Computed values

HISS gives ordered Ge₀.₂₅Si₀.₇₅ in Pmmn, no. 59 a calculated minimum direct band gap of 1.530 eV.
TPSS gives a neutral missing Cd atom in CdFe₂O₄ in I4₁/amd, no. 141 (28-atom cell, μi = μi(pure element)) (remark: doubtful: it includes the strain energy of another functional's geometry) an E_form of 2.31 eV.
AM05 predicts that the (110) surface of Al in I4/mmm (4.0 Å film) (remark: doubtful) has a density of states N(E) averaged over approximately EF ± 0.2 eV of 0.539 states/eV per atom.
HSE06 gives Sn substituting for Ge in clinopyroxene MgGeO3 in C2/c (1 in 8) a ΔE_sub of 1.35 eV.